First-principles data

vacant Ge site near the boundary between Al2O3 and a Ge(001) substrate, 0.6 Å into the Ge from interface 1, the upper (001) face of Ge against Al2O3, at a site bonded to 2 Ge + 2 O; hybrid DFT (HSE06) (remark: one site in one model; shallow levels aren't counted; the defect moves or rebonds away from this site; includes a wider rearrangement of the stack; the carrier is trapped on other atoms nearby; its rebonding leaves an atom further out short of a bond); most stable defect charge state with the Fermi energy at the top of the germanium valence band -1 e; charge state of lowest formation energy at the Ge conduction band minimum -4 e
vacant Ge site near the boundary between GeO2 and a Ge(001) substrate, 5.1 Å into Ge from interface 1, 4-fold Ge-coordinated site; TASK (remark: one site in one model; shallow levels aren't counted); most stable defect charge state with the Fermi energy at the top of the germanium valence band 0.00 e; charge state of lowest formation energy at the Ge conduction band minimum -2 e